Computed values

a free-standing (100) film of 6 cation layers cut from α-PbO2-type (Pbcn) GeO2, indexed on a 4.3 × 5.3 × 4.8 Å cell, with 3 H2O taken up on each face per 25 Å² cell by r²SCAN on r²SCAN+rVV10 geometries (remark: not checked against measurements; some molecules are loosely bound and turn easily; sensitive to the arrangement of H) -> size of the vacuum-level shift from one face to the other 0.09 eV
free-standing TiO2 in the rutile structure (P42/mnm, (100) slab, thickness = 6 cation layers), 2×2 slab model with a 54 Å² cross section, 5 HF added to each of its two faces by r²SCAN+rVV10 (remark: not checked against measurements; some molecules are loosely bound and turn easily; sensitive to the arrangement of H) -> size of the vacuum-level shift from one face to the other 0.01 eV, IE shift vs. bare film (from bulk Ev, avg. of both faces) -0.51 eV
free-standing (100) slab of tetragonal (P42/nmc) Hf0.5Zr0.5O2 with 8 cation layers, orientation given in the axes of a 3.6 × 3.6 × 5.2 Å cell, Hf planes alternating with Zr planes, 3 HCl per surface, in-plane cell area 37 Å² by r²SCAN on r²SCAN+rVV10 geometries (remark: not checked against measurements; some molecules are loosely bound and turn easily; sensitive to the arrangement of H) -> size of the vacuum-level shift from one face to the other 0.00 eV
isolated slab with 8 metal-atom layers built from bulk P21/c ZrO2 in the (-101) orientation, 3 NH3(ads) per side per cell, cell area 35 Å² by PBEsol on r²SCAN+rVV10 geometries (remark: not checked against measurements; sensitive to the arrangement of H) -> size of the vacuum-level shift from one face to the other 0.01 eV
free-standing (10-11) film of hexagonal La2O3, space group P-3m1, 6 cation layers thick, indices based on a 3.9 × 3.9 × 6.1 Å unit cell, 2×1 supercell, coverage of 3 HF per 55 Å² on each side by PBEsol on r²SCAN+rVV10 geometries (remark: not checked against measurements; sensitive to the arrangement of H) -> size of the vacuum-level shift from one face to the other 0.01 eV
a free-standing (100) film of 6 cation layers cut from β (C2/m) Ga2O3, indexed on a 12.2 × 3.0 × 5.8 Å cell, 2×1 cell, with 5 H2O taken up on each face per 35 Å² cell by LDA on r²SCAN+rVV10 geometries (remark: not checked against measurements; some molecules are loosely bound and turn easily; sensitive to the arrangement of H) -> size of the vacuum-level shift from one face to the other 0.05 eV
substrate-free cubic CeO2 film (Fm-3m fluorite phase, (100) orientation, 6 cation layers), each face with 1 O exchanged for NH per 29 Å² by LDA on r²SCAN+rVV10 geometries (remark: not checked against measurements; sensitive to the arrangement of H) -> size of the vacuum-level shift from one face to the other 0.00 eV
free-standing (110) slab of tetragonal (P42/nmc) HfO2 with 8 cation layers, indices based on a 3.6 × 3.6 × 5.2 Å unit cell, bare surfaces by r²SCAN on r²SCAN+rVV10 geometries (remark: not checked against measurements; it may have no barrier to the lower form; only metastable) -> size of the vacuum-level shift from one face to the other 0.07 eV